{"compound": "ordered AlSb₀.₇₅As₀.₂₅", "space_group": "P-43m", "system": "Cl-for-Sb substitution (ClSb), an ordered alloy", "method": "DD-RSH-CAM", "remark": "spin-orbit coupling matters here, and is left out", "(2+/0) CTL above the VBM [eV]": 0.71, "(2+/0) CTL below the CBM [eV]": 0.77}